With PBEsol, we obtain for the (112) surface of ScHfCu4 (space group P4/mmm) a work function φ of 3.26 eV.
Calculations on Zr₈N₇ (space group P4/mmm, #123) with anisotropic Eliashberg theory in r²SCAN yield an anisotropic Migdal–Eliashberg critical temperature Tc calculated with r²SCAN of 6.4 K.
Calculations on a (102) slab of AlNaS₂ (space group Pbca, #61) with r²SCAN+rVV10 yield a surface energy γ of 0.67 J m⁻².
With Boltzmann transport at a constant relaxation time (r²SCAN's bands fitted to HSE06's, with spin-orbit coupling), we obtain for NiCs₂Te₂ (space group Pnnm, #58) a hole conductivity effective mass at p = 10²¹ cm⁻³ and 600 K of 2.85 mₑ, a thermopower at 600 K for hole doping of 10²¹ cm⁻³ within the constant scattering time approximation of 97 μV/K, an n-type power factor anisotropy at 600 K (best-axis peak over worst-axis value at the same doping) of 142.0, a p-type power factor anisotropy at 600 K (best-axis peak over worst-axis value at the same doping) of 1000, a complexity factor Nv*K* for n-type doping of 10²¹ carriers/cm³ at 600 K of 4.5 and a Fermi surface complexity factor at a hole concentration of 10²¹ cm⁻³ and 600 K of 0.5.
Calculations on Al₄Be₆Si₈C₁₁N₄ (space group P3m1, #156) with DD-r²SCANH yield a smallest vertical gap relative to the band gap Eg, both from DD-r2SCANH of 1.32 eV.
With HSE06, we obtain for ordered OsTe₀.₇₅Se₁.₂₅ (space group P1, #1) a calculated lowest direct bandgap of 0.67 eV.
Calculations on Zn2Ga2O5 (space group Cmcm) with HSE06 yield a calculated lowest direct bandgap of 2.91 eV, a mass density of 5.36 g/cm³ and an energy relative to the most stable decomposition products of 85 meV per atom.
With r²SCAN+rVV10, we obtain for Sn₂CaSr₅Se₄S₄ (space group Cm, #8) a mean atomic volume of 27.8 A^3/atom.
With r²SCAN+rVV10, we obtain for CsGaCl3 (space group Fm-3m) a mean atomic volume of 28.2 A^3/atom.
With r2SCAN, we obtain for Ge₄Si₅O₁₈ (space group C2, #5) a high-frequency dielectric constant of 2.62, a lowest Γ-point optical vibrational wavenumber of 46 cm⁻¹ and a max. Gamma-point phonon frequency (incl. LO/TO splitting) of 1233 cm⁻¹.
With r²SCAN+rVV10, we obtain for Fe₅W₂Ta₃Li₃Ge₅ (space group C2, #5) a mean atomic volume of 13.1 A^3/atom.
With r²SCAN+rVV10, we obtain for a (001) slab of CsI₂Cl₅ (space group P1̄, #2) a surface energy γ of 0.15 J m⁻².
Calculations on wurtzite GaSb (space group P63mc) with HSE06, on the structure from r²SCAN+rVV10, of the electrons alone, at long wavelengths yield a HSE06 birefringence of 0.094 and a refractive index from the HSE06 hybrid functional of 3.591. In the lab, GaSb (F-43m) shows a refractive index of 3.8 (at 2200 nm).
With r2SCAN, we obtain for Al₅CuS₈ thiospinel (temperature: 300) a largest principal value of the r2SCAN BTE lattice thermal conductivity tensor at 300 K of 7.90 W/m·K, a mean κ_lat at 300 K with no phonon–isotope scattering (r2SCAN phonon BTE) of 7.93 W/m·K, a proportion of heat-carrying phonon scattering due to four-phonon interactions in an r2SCAN BTE calculation at 300 K of 5.8 %, a phonon mean free path at 50% cumulative lattice thermal conductivity at 300 K (BTE, r2SCAN) of 93.0 nm, a lattice thermal conductivity along the a axis at 300 K from the Boltzmann transport equation with r2SCAN of 7.90 W/m·K and a κ_lat,b (300 K, BTE, r2SCAN) of 7.90 W/m·K.
With r2SCAN, we obtain for a (210) slab of SnRuMn (space group Pnma, #62) a surface energy γ of 1.29 J m⁻².
With r²SCAN+rVV10, we obtain for CuNaKAsO₄ (space group I4̄, #82) a mean atomic volume of 13.6 A^3/atom.